Computed values

Within DFT (PBE), ScGaO3 in R-3 is found to have a volume of 11.0 Å³/atom.

K2SnCSiO7 in P21/m was studied in r2SCAN meta-GGA (remark: doubtful: it includes the strain energy of another functional's geometry), where its energy of formation equals -2.18 eV/atom.

Within DFT-LDA, Bi3SbTe6 in R3m is found to have a volume of 32.7 Å³/atom.

Within SevenNet-l3i5 (machine-learned potential), PbSi3C3Sn in P3m1 (remark: doubtful: it relaxed to a cell whose proportions differ from the given one's by over 8%) is found to have a volume of 15.5 Å³/atom.

Within r2SCAN meta-GGA, rock-salt SrTe in Fm-3m (-0.8% biaxial strain in the (001) plane) (remark: doubtful) is found to have a mean electron mass of 0.35 m_e.

MoNbN2 in P-6m2 was studied in PET-OMAD-S (machine-learned potential), where its volume equals 10.1 Å³/atom.

Cd4HgSe5 in I-4 was studied in MACE-MPA-0 (machine-learned potential), where its bulk modulus equals 39 GPa.

Within HSEsol, BaSrTiPbO6 in Pmm2 (+2.4% biaxial strain in the (001) plane) is found to have a calculated smallest direct gap of 2.733 eV.

FeNiB2 in I-4m2 (-3.6% biaxial strain in the (001) plane) was studied in DFT (PBE), where its density of states within about 0.2 eV of the Fermi level equals 0.546 states/eV per atom, its spin polarisation near the Fermi level equals -18.55 %, its largest spin moment on one atom equals 1.223 μB, its energy relative to the unstrained cell equals 30.41 meV/atom and its mean in-plane stress, positive in tension equals -17.29 GPa.

NbWS4 in Cm (+5.4% shear strain between [001] and [010]) was studied in PBE+D3(BJ), where its density of states within about 0.2 eV of the Fermi level equals 0.461 states/eV per atom, its energy relative to the unstrained cell equals 13.45 meV/atom and its shear stress equals 4.422 GPa.

Within GLLB-SC, Rb2SBr3I3 in R3m (+1.5% shear strain between [0001] and [1-100]) (remark: doubtful) is found to have a mean electron mass of 0.29 m_e.

ScAlN2 in I41/amd (at 9 GPa) was studied in PET-OMat-S (machine-learned potential), where its volume equals 9.8 Å³/atom.

Within RPBE, Al3AsSb2 in Imm2 (remark: without LO-TO splitting) is found to have a top optical phonon of 331 cm-1.

Within SevenNet-l3i5+D3(BJ) (machine-learned potential), YScF6 in P-3m1 is found to have a bulk modulus of 95 GPa.

Within PBE+D3(BJ), ZnGeN2 in P-6m2 (on the lattice of ZnSiN2) is found to have a density of states within about 0.2 eV of the Fermi level of 0.282 states/eV per atom and a mean Fermi velocity of 4.179 10⁵ m/s.

Within DFT (PBEsol), InGa2Al3P6 in Cm (on the lattice of InGa2Al3As6) is found to have a mean electron mass of 0.11 m_e.

galena (PbS) in Fm-3m (+1.5% biaxial strain in the (001) plane, other dimensions held) was studied in DFT (PBE), where its mean distance to the nearest neighbour equals 3.001 Å, its shortest distance from Pb to its first shell of neighbours equals 3.001 Å and its longest distance from Pb to its first shell of neighbours equals 3.046 Å.

HfZrO4 in Cmmm was studied in r2SCAN meta-GGA, where its volume equals 12.6 Å³/atom.

InGaN2 in P3m1 (+2% biaxial strain in the (10-10) plane) was studied in DFT (PBEsol), where its energy relative to the unstrained cell equals 9.303 meV/atom and its mean in-plane stress, positive in tension equals 5.610 GPa.

Within PBE+D3(BJ), In2Ga2SSe3 in P3m1 (-2% biaxial strain in the (0001) plane) is found to have a volume of 25.3 Å³/atom.

Rb4Cd2CS2 in P4/mmm was studied in AM05, where its calculated band gap equals 0.00 eV.

ScAl3O6 in Cm (+1.2% biaxial strain in the (100) plane) was studied in WC, where its energy relative to the unstrained cell equals 2.607 meV/atom and its mean in-plane stress, positive in tension equals 3.361 GPa.

Li2TaNbO6 in Amm2 (-1.5% biaxial strain in the (100) plane) was studied in HSE06@PBE, where its calculated band gap equals 5.36 eV.

Within PBE+D3(BJ), zinc-blende GaSb in F-43m is found to have a volume of 29.2 Å³/atom.